Relaxed structures from a DFT study of a C vacancy near the interface of Al2O3 on 4H-SiC(0001)

They can include metastable forms and reference structures, such as a clean host or a free molecule. Learned potentials proposed many of the starting structures, and made any amorphous part.

A periodic cell (Al50C74H4O81Si75, charge +1, net moment 1 μB), relaxed in r2SCAN:
284
Lattice="11.0974 0 0 -0.4268 11.0892 0 0.2194 0.2714 24.2736" pbc="T T T"
C 8.164 0.765 0.117
C 10.311 3.045 0.2
C 7.301 3.722 0.206
C 4.268 4.417 0.171
C 6.465 6.632 0.225
C 0.422 8.181 0.219
C 5.572 9.6 0.183
C 0.044 0.057 0.288
C 5.163 1.493 0.312
C 3.407 7.49 0.301
C 8.662 8.88 0.278
C 2.576 10.454 0.286
C 2.202 2.312 0.368
C 1.276 5.208 0.376
C 9.443 5.954 0.429
Si 6.472 0.239 0.797
Si 8.59 2.49 0.773
Si 5.595 3.248 0.833
Si 4.721 6.165 0.765
Si 6.876 8.372 0.795
Si 0.446 1.81 0.862
Si 7.711 5.425 0.894
Si 1.673 6.988 0.879
Si 3.909 9.186 0.904
Si 0.863 9.872 0.883
Si 8.986 10.654 0.851
Si 3.481 1.05 0.977
Si 2.627 4.032 0.991
Si 10.686 4.704 1.025
Si 9.91 7.664 1
C 6.457 0.273 2.722
C 8.582 2.488 2.711
C 5.59 3.253 2.745
C 4.714 6.209 2.713
C 6.897 8.414 2.722
C 3.464 1.043 2.824
C 0.48 1.771 2.762
C 2.605 4.008 2.841
C 7.714 5.452 2.785
C 1.716 6.939 2.824
C 3.877 9.184 2.782
C 0.907 9.904 2.778
C 9.015 10.639 2.754
C 10.69 4.677 2.858
C 9.882 7.667 2.885
Si 1.75 0.541 3.41
Si 9.858 1.28 3.382
Si 6.875 2.007 3.356
Si 3.903 2.775 3.429
Si 0.904 3.471 3.431
Si 8.962 4.196 3.405
Si 5.999 4.981 3.384
Si 3.027 5.74 3.422
Si 8.15 7.179 3.412
Si 5.175 7.931 3.361
Si 2.175 8.68 3.416
Si 10.298 9.425 3.417
Si 7.307 10.143 3.375
Si 4.334 10.895 3.411
Si 0.023 6.38 3.464
C 1.76 0.567 5.301
C 9.863 1.3 5.286
C 6.871 2.027 5.268
C 3.893 2.789 5.314
C 0.91 3.5 5.308
C 8.973 4.231 5.292
C 6 5.004 5.286
C 2.982 5.761 5.317
C 8.209 7.196 5.307
C 5.185 7.945 5.275
C 2.199 8.723 5.306
C 10.313 9.462 5.302
C 7.31 10.158 5.279
C 4.326 10.913 5.3
Si 6.457 0.306 5.916
Si 3.47 1.057 5.928
Si 0.471 1.776 5.934
Si 8.564 2.508 5.923
Si 5.605 3.273 5.921
Si 2.608 4.016 5.943
Si 10.687 4.684 5.871
Si 7.717 5.484 5.93
Si 4.731 6.242 5.936
Si 6.893 8.443 5.929
Si 3.918 9.193 5.933
Si 0.918 9.946 5.943
Si 9.002 10.674 5.925
Si 1.772 7.056 5.998
Si 9.894 7.783 5.972
C 6.45 0.309 7.8
C 3.467 1.059 7.808
C 0.482 1.793 7.811
C 8.571 2.533 7.806
C 5.611 3.282 7.806
C 2.614 4.017 7.82
C 10.725 4.786 7.761
C 7.735 5.498 7.804
C 4.746 6.237 7.819
C 9.879 7.723 7.821
C 6.878 8.446 7.811
C 3.897 9.19 7.823
C 0.914 9.924 7.821
C 9.01 10.674 7.805
C 1.759 6.975 7.853
Si 8.143 0.804 8.445
Si 5.18 1.554 8.431
Si 10.283 3.02 8.412
Si 4.328 4.508 8.448
Si 9.436 6.003 8.44
Si 10.725 11.151 8.445
Si 2.195 2.29 8.451
Si 7.31 3.789 8.46
Si 1.335 5.241 8.455
Si 6.46 6.721 8.464
Si 3.481 7.47 8.473
Si 0.481 8.206 8.479
Si 8.574 8.955 8.451
Si 5.604 9.679 8.469
Si 2.618 10.431 8.463
C 8.124 0.8 10.336
C 5.179 1.567 10.299
C 10.274 3.015 10.292
C 4.328 4.504 10.34
C 9.46 6.017 10.308
C 6.467 6.719 10.345
C 8.577 8.955 10.322
C 10.73 11.138 10.325
C 2.201 2.297 10.355
C 7.321 3.812 10.371
C 1.327 5.223 10.356
C 3.461 7.461 10.365
C 0.485 8.185 10.358
C 5.592 9.673 10.37
C 2.614 10.439 10.363
Si 0.474 1.788 10.899
Si 8.557 2.524 10.898
Si 5.62 3.281 10.934
Si 10.691 4.746 10.941
Si 9 10.675 10.919
Si 6.41 0.314 10.987
Si 3.491 1.081 10.965
Si 2.624 4.019 10.954
Si 7.788 5.556 11.037
Si 4.767 6.233 10.96
Si 1.753 6.937 10.976
Si 9.86 7.738 10.97
Si 6.875 8.438 11.007
Si 3.884 9.185 10.973
Si 0.911 9.904 10.968
H 0.486 1.762 12.373
H 4.738 6.205 12.45
O 10.581 4.676 12.521
O 6.189 0.375 12.617
O 3.63 1.167 12.638
O 8.443 2.462 12.556
O 5.604 3.207 12.602
O 2.77 4.032 12.632
O 1.83 6.884 12.635
O 9.748 7.909 12.62
O 6.913 8.303 12.603
O 3.77 9.277 12.62
O 0.893 9.7 12.608
O 9.074 10.751 12.551
O 8.006 5.72 12.664
Al 4.256 10.85 13.492
Al 4.002 2.909 13.574
Al 8.114 7.442 13.567
Al 9.358 4.122 13.664
Al 2.002 8.496 13.695
Al 10.171 9.447 13.706
Al 9.574 1.061 13.763
Al 6.905 2.367 13.752
Al 2.551 5.436 13.941
O 10.331 2.639 14.137
O 10.497 11.139 14.409
O 7.967 1.039 14.606
O 5.135 1.945 14.634
O 7.736 3.78 14.586
O 8.696 8.926 14.621
O 2.715 10.16 14.604
O 3.933 4.403 14.733
O 2.875 7.099 14.732
O 0.465 8.755 14.779
O 2.051 1.719 14.868
Al 1.11 11.093 14.879
O 1.261 4.574 14.962
O 9.759 5.252 15.045
Al 0.71 2.827 15.061
O 5.16 10.466 15.137
O 7.616 6.833 15.239
Al 7.934 5.147 15.727
Al 6.694 11.186 15.781
Al 0.129 5.512 15.983
Al 3.829 9.624 16.069
Al 8.146 8.391 16.225
Al 4.746 1.389 16.252
Al 4.444 4.41 16.42
Al 2.842 7.174 16.493
O 10.962 2.396 16.633
O 0.977 6.9 16.641
Al 0.374 8.627 16.607
O 0.594 10.697 16.616
O 6.237 4.396 16.755
O 4.534 8.011 16.822
O 6.406 1.39 16.893
O 2.313 8.895 16.85
O 7.366 10.018 16.905
O 3.476 11.132 17.027
O 4.06 2.788 17.137
O 9.704 8.466 17.151
O 8.885 5.064 17.313
O 3.256 5.545 17.268
Al 0.236 0.955 17.572
O 0.342 4.71 17.635
Al 6.855 2.957 17.686
Al 10.038 3.572 17.75
O 7.293 7.446 17.717
Al 1.925 10.454 17.858
O 8.532 2.624 18.089
Al 5.63 7.779 18.201
O 1.85 1.112 18.386
Al 1.876 5.178 18.409
Al 8.643 6.473 18.359
Al 3.288 2.125 18.579
O 0.577 9.077 18.621
O 9.662 11.219 18.55
Al 7.118 10.311 18.688
O 5.542 9.477 18.896
Al 9.894 9.074 18.973
O 10.639 2.608 19.227
O 2.385 3.566 19.203
Al 9.152 1.46 19.4
O 6.162 3.455 19.352
O 9.819 7.238 19.421
O 2.695 9.996 19.353
O 4.602 1.184 19.478
O 5.358 6.455 19.51
O 7.367 0.81 19.561
O 8.184 9.298 19.615
O 1.689 6.442 19.68
Al 4.306 10.466 19.677
O 8.134 5.501 19.764
Al 1.775 8.423 19.834
Al 6.473 5.109 19.936
Al 1.021 2.83 20.103
Al 5.932 2.036 20.443
O 3.37 8.123 20.621
Al 9.429 6.282 20.92
O 1.519 1.36 21.047
Al 4.42 6.878 21.043
O 10.197 9.683 20.969
O 9.623 1.155 21.202
O 0.681 4.176 21.178
Al 1.503 5.812 21.422
Al 8.508 9.17 21.409
O 4.507 10.32 21.444
Al 11.16 0.25 21.481
O 1.36 9.096 21.524
O 4.432 2.549 21.603
O 3.419 5.463 21.598
O 11.018 6.84 21.738
O 8.267 7.383 21.709
O 7.209 2.33 21.791
O 6.437 5.135 21.779
O 5.705 7.867 21.869
O 9.247 4.684 22.014
Al 3.02 9.319 22.048
O 7.268 10.347 21.973
Al 2.996 1.432 22.117
Al 8.262 0.932 22.372
Al 7.655 3.948 22.509
Al -0.016 8.524 22.524
Al 5.75 9.59 22.486
Al 3.942 4.056 22.604
Al 6.87 6.772 22.566
Al 10.842 4.185 22.714
O 2.754 10.954 23.041
O 0.378 0.296 23.14
O 9.353 9.11 23.139
O 2.606 2.807 23.171
O 1.221 5.247 23.22
O 3.476 8.027 23.152
H 5.357 1.758 23.491
H 9.716 6.292 23.615

A periodic cell (Al50C74H4O81Si75, charge +1, net moment 1 μB), relaxed in r2SCAN:
284
Lattice="11.0974 0 0 -0.4268 11.0892 0 0.2194 0.2714 24.2736" pbc="T T T"
C 8.185 0.793 0.124
C 7.317 3.738 0.214
C 4.285 4.43 0.17
C 6.494 6.649 0.216
C 0.442 8.204 0.203
C 5.597 9.622 0.173
C 0.058 0.092 0.296
C 5.178 1.508 0.311
C 10.331 3.09 0.251
C 3.445 7.511 0.258
C 8.685 8.905 0.277
C 2.592 10.471 0.273
C 2.215 2.331 0.373
C 1.299 5.235 0.378
C 9.467 5.976 0.443
Si 4.75 6.181 0.747
Si 6.491 0.259 0.796
Si 8.609 2.517 0.795
Si 5.61 3.261 0.835
Si 1.72 7.018 0.833
Si 6.897 8.392 0.786
Si 0.461 1.841 0.89
Si 7.733 5.44 0.896
Si 3.933 9.206 0.883
Si 0.876 9.897 0.872
Si 9.004 10.679 0.858
Si 3.493 1.066 0.973
Si 2.642 4.048 0.993
Si 9.932 7.689 0.997
Si 10.716 4.754 1.075
C 6.475 0.292 2.722
C 8.604 2.52 2.733
C 5.602 3.26 2.747
C 4.75 6.219 2.692
C 1.802 6.982 2.737
C 6.917 8.428 2.712
C 3.472 1.053 2.821
C 0.491 1.809 2.789
C 2.618 4.02 2.843
C 7.735 5.462 2.788
C 3.906 9.207 2.761
C 0.915 9.927 2.77
C 9.028 10.66 2.763
C 10.732 4.77 2.938
C 9.905 7.692 2.881
Si 5.191 7.941 3.345
Si 1.754 0.56 3.414
Si 9.868 1.297 3.397
Si 6.891 2.022 3.364
Si 3.91 2.782 3.429
Si 8.992 4.232 3.438
Si 6.018 4.984 3.379
Si 3.07 5.75 3.384
Si 8.162 7.188 3.403
Si 2.207 8.71 3.38
Si 10.306 9.436 3.42
Si 7.317 10.154 3.374
Si 4.348 10.911 3.404
Si 0.913 3.516 3.47
Si 0.153 6.514 3.463
C 1.739 0.558 5.306
C 9.858 1.278 5.3
C 6.861 2.014 5.276
C 3.877 2.77 5.314
C 0.878 3.548 5.347
C 8.957 4.216 5.322
C 5.994 4.981 5.282
C 3.033 5.728 5.279
C 8.127 7.178 5.295
C 5.165 7.938 5.261
C 2.184 8.703 5.274
C 10.3 9.377 5.311
C 7.3 10.146 5.279
C 4.314 10.901 5.293
Si 6.444 0.292 5.916
Si 3.455 1.04 5.927
Si 8.552 2.486 5.939
Si 5.59 3.255 5.923
Si 2.603 4.008 5.944
Si 7.687 5.461 5.936
Si 4.741 6.224 5.921
Si 1.786 6.979 5.856
Si 6.856 8.435 5.923
Si 3.898 9.178 5.916
Si 0.899 9.914 5.936
Si 8.997 10.636 5.93
Si 0.455 1.783 5.95
Si 10.616 4.697 6.01
Si 9.783 7.674 5.973
C 6.429 0.284 7.8
C 3.448 1.037 7.807
C 0.463 1.77 7.826
C 8.552 2.503 7.824
C 5.592 3.26 7.808
C 2.598 3.997 7.821
C 7.71 5.474 7.813
C 4.725 6.215 7.805
C 1.7 6.932 7.755
C 9.844 7.684 7.819
C 6.853 8.425 7.807
C 3.87 9.166 7.804
C 0.894 9.896 7.812
C 8.992 10.645 7.808
C 10.685 4.722 7.859
Si 5.16 1.53 8.432
Si 4.31 4.486 8.446
Si 3.438 7.441 8.425
Si 0.454 8.172 8.445
Si 10.708 11.123 8.444
Si 8.12 0.775 8.451
Si 2.178 2.268 8.455
Si 10.259 2.975 8.461
Si 7.289 3.763 8.47
Si 1.309 5.211 8.456
Si 9.405 5.97 8.473
Si 6.435 6.7 8.465
Si 8.55 8.929 8.452
Si 5.576 9.652 8.463
Si 2.595 10.407 8.454
C 8.1 0.771 10.341
C 5.16 1.543 10.3
C 10.251 2.974 10.335
C 4.309 4.48 10.338
C 9.431 5.992 10.33
C 6.441 6.695 10.347
C 3.422 7.433 10.325
C 0.463 8.152 10.334
C 8.553 8.929 10.323
C 10.711 11.107 10.322
C 2.182 2.273 10.36
C 7.301 3.788 10.381
C 1.309 5.2 10.356
C 5.564 9.642 10.363
C 2.592 10.416 10.353
Si 0.462 1.751 10.917
Si 8.531 2.493 10.915
Si 5.601 3.257 10.938
Si 4.734 6.214 10.942
Si 8.98 10.649 10.921
Si 6.384 0.282 10.985
Si 3.473 1.056 10.966
Si 2.606 3.996 10.955
Si 10.671 4.72 10.952
Si 1.729 6.911 10.967
Si 9.838 7.714 10.97
Si 6.851 8.414 11.007
Si 3.853 9.154 10.953
Si 0.89 9.872 10.952
Si 7.761 5.533 11.052
H 0.498 1.702 12.39
H 4.686 6.208 12.432
O 10.573 4.672 12.534
O 6.162 0.321 12.611
O 3.616 1.138 12.639
O 8.413 2.437 12.571
O 5.585 3.186 12.606
O 2.753 4.011 12.633
O 1.82 6.867 12.626
O 9.736 7.895 12.619
O 6.896 8.285 12.604
O 3.734 9.234 12.605
O 0.874 9.67 12.592
O 9.061 10.735 12.552
O 7.984 5.703 12.678
Al 4.239 10.808 13.483
Al 3.979 2.884 13.582
Al 8.102 7.436 13.571
Al 9.348 4.122 13.676
Al 1.998 8.483 13.679
Al 10.17 9.438 13.7
Al 9.559 1.052 13.761
Al 6.892 2.373 13.772
Al 2.545 5.427 13.935
O 10.319 2.631 14.134
O 10.497 11.135 14.399
O 7.953 1.031 14.609
O 5.132 1.944 14.643
O 7.731 3.779 14.599
O 8.694 8.919 14.62
O 2.711 10.153 14.594
O 3.923 4.395 14.73
O 2.871 7.091 14.725
O 0.464 8.748 14.774
O 2.05 1.724 14.853
Al 1.11 11.094 14.87
O 1.253 4.572 14.958
Al 0.701 2.826 15.052
O 9.753 5.249 15.056
O 5.157 10.443 15.129
O 7.61 6.832 15.246
Al 7.925 5.147 15.739
Al 6.681 11.176 15.78
Al 0.129 5.512 15.982
Al 3.828 9.618 16.068
Al 8.147 8.392 16.227
Al 4.74 1.394 16.26
Al 4.439 4.41 16.416
Al 2.843 7.172 16.487
O 10.963 2.401 16.629
O 0.979 6.9 16.64
Al 0.378 8.627 16.601
O 0.597 10.699 16.607
O 6.232 4.394 16.755
O 4.533 8.006 16.823
O 2.314 8.895 16.848
O 6.4 1.384 16.896
O 7.37 10.019 16.904
O 3.476 11.128 17.021
O 4.053 2.792 17.14
O 9.708 8.472 17.149
O 8.877 5.067 17.323
O 3.253 5.545 17.265
Al 0.238 0.958 17.563
O 0.338 4.716 17.636
Al 6.854 2.954 17.687
Al 10.035 3.578 17.748
O 7.297 7.452 17.724
Al 1.925 10.459 17.854
O 8.532 2.622 18.079
Al 5.63 7.781 18.204
O 1.85 1.119 18.374
Al 1.873 5.187 18.407
Al 8.646 6.479 18.366
O 9.667 11.228 18.546
Al 3.28 2.137 18.586
O 0.585 9.082 18.616
Al 7.126 10.315 18.687
O 5.548 9.485 18.887
Al 9.903 9.08 18.967
O 10.633 2.626 19.231
O 2.377 3.577 19.207
Al 9.154 1.467 19.397
O 6.172 3.461 19.355
O 9.829 7.246 19.421
O 2.694 10.019 19.355
O 4.604 1.198 19.473
O 5.366 6.457 19.513
O 7.371 0.816 19.559
O 8.199 9.311 19.618
O 1.694 6.449 19.682
Al 4.313 10.479 19.663
O 8.144 5.51 19.776
Al 1.79 8.427 19.823
Al 6.481 5.115 19.941
Al 1.011 2.849 20.111
Al 5.935 2.044 20.446
O 3.4 8.143 20.585
Al 9.444 6.289 20.923
O 1.523 1.375 21.037
O 10.219 9.701 20.976
Al 4.435 6.899 21.052
O 9.626 1.168 21.199
O 0.681 4.186 21.197
Al 1.511 5.819 21.424
Al 8.526 9.189 21.412
O 4.528 10.342 21.431
Al 11.164 0.273 21.489
O 1.382 9.081 21.518
O 4.433 2.563 21.602
O 3.425 5.483 21.606
O 11.028 6.845 21.742
O 8.3 7.401 21.718
O 7.213 2.341 21.796
O 6.451 5.146 21.784
O 5.745 7.884 21.845
O 9.257 4.694 22.031
Al 3.041 9.343 22.019
O 7.285 10.364 21.974
Al 2.993 1.451 22.114
Al 8.272 0.948 22.378
Al 7.664 3.958 22.517
Al -0.003 8.532 22.515
Al 5.765 9.602 22.476
Al 3.949 4.07 22.605
Al 6.896 6.787 22.559
Al 10.851 4.21 22.746
O 2.76 10.968 23.025
O 0.387 0.387 23.146
O 3.549 8.06 23.108
O 9.376 9.144 23.139
O 2.609 2.823 23.173
O 1.232 5.261 23.23
H 5.37 1.771 23.49
H 9.752 6.295 23.629

A periodic cell (Al50C74H4O81Si75, charge +1, net moment 1 μB), relaxed in r2SCAN:
284
Lattice="11.0974 0 0 -0.4268 11.0892 0 0.2194 0.2714 24.2736" pbc="T T T"
C 8.159 0.803 0.118
C 10.312 3.094 0.247
C 7.297 3.745 0.21
C 4.264 4.435 0.174
C 6.464 6.653 0.221
C 0.416 8.209 0.203
C 8.65 8.921 0.246
C 5.561 9.629 0.176
C 0.039 0.094 0.29
C 5.156 1.516 0.312
C 3.406 7.512 0.295
C 2.57 10.476 0.281
C 2.197 2.334 0.374
C 1.276 5.237 0.389
C 9.441 5.98 0.433
Si 6.466 0.266 0.796
Si 8.589 2.526 0.792
Si 5.591 3.268 0.836
Si 4.719 6.184 0.761
Si 6.865 8.402 0.776
Si 8.978 10.689 0.841
Si 0.443 1.843 0.884
Si 7.71 5.446 0.894
Si 1.671 7.017 0.873
Si 3.901 9.208 0.902
Si 0.856 9.899 0.874
Si 3.475 1.07 0.979
Si 2.624 4.051 0.998
Si 9.886 7.709 0.959
Si 10.692 4.757 1.074
C 6.453 0.298 2.723
C 8.589 2.532 2.732
C 5.591 3.265 2.748
C 4.714 6.22 2.706
C 6.876 8.443 2.702
C 9.001 10.682 2.744
C 3.46 1.054 2.825
C 0.48 1.809 2.782
C 2.607 4.019 2.848
C 7.716 5.47 2.785
C 1.717 6.967 2.813
C 9.829 7.742 2.811
C 3.867 9.2 2.782
C 0.899 9.926 2.771
C 10.709 4.772 2.934
Si 1.746 0.556 3.415
Si 9.857 1.31 3.389
Si 6.882 2.028 3.364
Si 3.906 2.78 3.433
Si 8.984 4.243 3.441
Si 6.003 4.989 3.384
Si 3.031 5.747 3.414
Si 8.121 7.208 3.377
Si 5.163 7.943 3.351
Si 2.165 8.69 3.415
Si 10.276 9.467 3.389
Si 7.298 10.163 3.366
Si 4.33 10.905 3.411
Si 0.907 3.512 3.465
Si -0.011 6.549 3.463
C 1.763 0.529 5.306
C 9.872 1.296 5.293
C 6.893 2.026 5.276
C 3.914 2.752 5.319
C 0.941 3.47 5.338
C 9.048 4.269 5.33
C 6.028 4.98 5.287
C 3.054 5.699 5.306
C 8.143 7.196 5.272
C 5.168 7.93 5.266
C 2.146 8.626 5.311
C 10.295 9.449 5.278
C 7.304 10.153 5.271
C 4.317 10.88 5.3
Si 6.456 0.294 5.914
Si 3.472 1.026 5.932
Si 0.484 1.748 5.947
Si 8.594 2.517 5.938
Si 5.621 3.254 5.926
Si 7.734 5.477 5.931
Si 4.765 6.213 5.932
Si 9.827 7.743 5.851
Si 6.866 8.44 5.914
Si 3.889 9.149 5.929
Si 0.904 9.898 5.938
Si 8.998 10.665 5.916
Si 2.644 3.973 5.952
Si 10.788 4.665 6.011
Si 1.806 6.882 5.992
C 9.901 7.664 7.737
C 6.452 0.283 7.796
C 3.473 1.027 7.812
C 0.49 1.757 7.825
C 8.583 2.506 7.82
C 5.621 3.256 7.811
C 2.629 3.982 7.832
C 7.744 5.474 7.806
C 4.757 6.208 7.816
C 1.765 6.921 7.846
C 6.879 8.42 7.797
C 3.894 9.156 7.817
C 0.915 9.887 7.814
C 9.016 10.645 7.795
C 10.736 4.712 7.859
Si 8.145 0.773 8.444
Si 5.185 1.526 8.434
Si 9.448 5.966 8.442
Si 0.486 8.162 8.448
Si 8.588 8.915 8.414
Si 10.731 11.114 8.443
Si 2.204 2.255 8.461
Si 10.29 2.969 8.459
Si 7.32 3.763 8.466
Si 4.341 4.479 8.455
Si 1.349 5.196 8.49
Si 6.468 6.695 8.461
Si 3.485 7.435 8.467
Si 5.605 9.65 8.46
Si 2.619 10.398 8.459
C 8.127 0.766 10.334
C 5.185 1.537 10.302
C 10.28 2.968 10.334
C 4.337 4.474 10.346
C 9.466 5.99 10.309
C 6.473 6.689 10.341
C 0.489 8.145 10.336
C 8.59 8.917 10.293
C 10.737 11.101 10.321
C 2.208 2.264 10.366
C 7.33 3.784 10.377
C 1.34 5.187 10.379
C 3.464 7.428 10.359
C 5.595 9.64 10.36
C 2.618 10.407 10.359
Si 0.486 1.743 10.919
Si 8.559 2.486 10.911
Si 5.629 3.252 10.938
Si 9.006 10.64 10.909
Si 6.413 0.279 10.985
Si 3.498 1.049 10.969
Si 2.635 3.986 10.966
Si 10.697 4.713 10.952
Si 7.795 5.53 11.039
Si 4.774 6.205 10.959
Si 1.759 6.905 10.976
Si 9.866 7.707 10.963
Si 6.885 8.409 10.99
Si 3.888 9.151 10.967
Si 0.915 9.864 10.954
H 0.517 1.693 12.392
H 4.745 6.184 12.45
O 10.583 4.669 12.533
O 9.075 10.722 12.541
O 6.187 0.326 12.612
O 3.639 1.137 12.643
O 8.434 2.425 12.566
O 5.61 3.182 12.606
O 2.778 4.004 12.642
O 1.835 6.863 12.636
O 9.753 7.89 12.611
O 6.928 8.287 12.587
O 3.769 9.241 12.615
O 0.893 9.661 12.594
O 8.011 5.699 12.666
Al 4.259 10.812 13.484
Al 4.006 2.889 13.583
Al 8.121 7.428 13.563
Al 9.362 4.117 13.675
Al 2.003 8.477 13.69
Al 10.178 9.43 13.696
Al 9.57 1.046 13.752
Al 6.909 2.363 13.767
Al 2.557 5.422 13.943
O 10.332 2.625 14.133
O 10.506 11.127 14.39
O 7.967 1.025 14.609
O 5.146 1.942 14.645
O 7.743 3.773 14.593
O 8.704 8.911 14.615
O 2.715 10.145 14.595
O 3.937 4.394 14.737
O 2.878 7.087 14.733
O 0.466 8.738 14.775
O 2.055 1.714 14.865
Al 1.115 11.088 14.872
O 1.263 4.566 14.962
Al 0.709 2.82 15.057
O 9.762 5.244 15.054
O 5.162 10.445 15.13
O 7.616 6.825 15.236
Al 7.933 5.143 15.735
Al 6.686 11.177 15.779
Al 0.135 5.507 15.983
Al 3.829 9.617 16.065
Al 8.147 8.386 16.22
Al 4.743 1.391 16.26
Al 4.445 4.409 16.424
Al 2.845 7.17 16.493
O 10.963 2.397 16.631
O 0.982 6.894 16.646
Al 0.376 8.621 16.604
O 0.593 10.693 16.606
O 6.238 4.391 16.755
O 4.534 8.007 16.822
O 2.313 8.892 16.845
O 6.404 1.381 16.898
O 7.368 10.014 16.9
O 3.476 11.126 17.018
O 4.056 2.789 17.144
O 9.704 8.464 17.149
O 8.882 5.068 17.32
O 3.257 5.543 17.272
Al 0.237 0.952 17.563
O 0.341 4.71 17.636
Al 6.853 2.952 17.689
Al 10.036 3.575 17.749
O 7.293 7.446 17.715
Al 1.925 10.454 17.849
O 8.531 2.624 18.081
Al 5.631 7.784 18.2
O 1.85 1.109 18.373
Al 1.871 5.186 18.409
Al 8.646 6.481 18.361
O 9.661 11.227 18.544
Al 3.275 2.134 18.585
O 0.577 9.081 18.613
Al 7.116 10.32 18.681
O 5.541 9.485 18.89
Al 9.895 9.085 18.97
O 10.63 2.625 19.235
O 2.373 3.574 19.209
O 2.698 9.998 19.343
Al 9.15 1.467 19.397
O 6.162 3.464 19.353
O 9.82 7.25 19.424
O 4.596 1.195 19.476
O 5.358 6.463 19.511
O 7.365 0.818 19.557
O 8.182 9.309 19.609
O 1.684 6.447 19.682
Al 4.305 10.477 19.668
O 8.135 5.513 19.771
Al 1.776 8.43 19.828
Al 6.474 5.119 19.937
Al 1.007 2.852 20.117
Al 5.921 2.05 20.446
O 3.366 8.128 20.62
Al 9.428 6.296 20.924
O 1.516 1.374 21.036
Al 4.42 6.889 21.045
O 10.201 9.703 20.953
O 9.616 1.165 21.2
O 0.676 4.189 21.202
Al 1.503 5.825 21.427
Al 8.507 9.194 21.399
O 4.503 10.333 21.434
Al 11.156 0.268 21.483
O 1.36 9.115 21.515
O 4.422 2.562 21.604
O 3.415 5.474 21.602
O 11.018 6.854 21.74
O 8.273 7.405 21.716
O 7.201 2.347 21.79
O 6.436 5.151 21.78
O 5.707 7.884 21.864
O 9.245 4.699 22.027
Al 3.019 9.334 22.041
O 7.261 10.368 21.968
Al 2.982 1.447 22.119
Al 8.255 0.952 22.372
Al 7.651 3.964 22.514
Al -0.016 8.541 22.508
Al 5.745 9.609 22.48
Al 3.936 4.068 22.608
Al 6.872 6.791 22.564
Al 10.84 4.216 22.745
O 2.754 10.968 23.036
O 0.388 0.378 23.141
O 3.481 8.045 23.146
O 9.355 9.169 23.111
O 2.598 2.823 23.175
O 1.219 5.27 23.236
H 5.35 1.779 23.491
H 9.726 6.279 23.618
